Simulation summary

With r2SCAN with HSE06 band edges, we obtain for interstitial W in monoclinic HfO2 (P21/c) (remark: a lower state may be missing; an unsure finite-size correction) a zero-phonon line for hole capture in charge state +2 of 3.03 eV, a reorganization energy for hole capture by the q = +2 defect of 0.86 eV, a ⟨ħω⟩ (h⁺ capture, initial q = +2) of 59 meV, a lower bound on the Huang–Rhys factor S for hole capture in charge state +2 of 14.6, a classical barrier for nonradiative hole capture in charge state +2 of 1.36 eV and a PL FWHM (300 K, hole capture, initial charge +2) of 0.59 eV.
With r2SCAN-D4//ωB97X-D3(BJ), we obtain for dissociative electron attachment to gas-phase TiHCl yielding H⁻ and TiCl (remark: not checked against measurements) a 0 K thermochemical threshold energy of 2.00 eV.
With RPBE//rev-vdW-DF2, we obtain for the reaction Ir(acac)* + O* → Ir(CH3C(O)CC(CH3)O)* + OH* on Ir(211) (acac: acetylacetonate) (remark: this method puts whole depositions too far uphill) a reaction energy with each species adsorbed separately of 0.23 eV.
With r2SCAN+rVV10, we obtain for the reaction Si-H + HCl → Si-Cl + H2 of one molecule with one Si-H bond in a-SiC:H (42 at.% H, Si40C44H60) (at one 1.48 Å bond picked as typical, with the attacked Si bonded to H at 1.48, C at 1.92, C at 1.93 and C at 2.03 Å, and the leaving H to 1 Si, at the transition state) (remark: the glass is a bond-switching model) an imaginary vibrational frequency with the remaining glass atoms frozen of 161 1/cm, a d(Si–H) between the attacked and leaving atoms of 2.27 Å, a distance between the attacked Si and the Cl of the molecule of 3.21 Å, a r(Cl_mol···H_transferred) of 2.06 Å and a H–H distance between the leaving and transferred atoms of 0.77 Å.